Computed values

thermal ALD of Ti5Si3 on Si/Ti-terminated Ti5Si3(0001) from Ti(C6H6)2, then SiHCl3, then H2, doses: 10 Pa for 2 s then 100 Pa for 10 s then 100 Pa for 10 s, with 5 s purges by a mean-field microkinetic model on r2SCAN+rVV10//rev-vdW-DF2 (worse than guessing on published processes) (remark: this model missed its lab check; growth from the precursor alone may be false; the model has no sink for the precursor's carbon, so any that stays limits growth; some by-products' volatility is assumed; etching; that may be false, as this functional puts deposition too far uphill) -> net Si growth per cycle (300 °C) -0.23 atoms/nm², net Ti growth per cycle (300 °C) -0.39 atoms/nm²